{"formula": "Ni6AlS2", "sg": "I4mm", "xc": "PBEsol", "density of states within about 0.2 eV of the Fermi level [states/eV per atom]": 0.600}
{"formula": "SnHfS2Se2", "sg": "C2/m", "xc": "LDA", "remark": "doubtful: it includes the strain energy of another functional's geometry", "formation energy [eV per atom]": -1.0}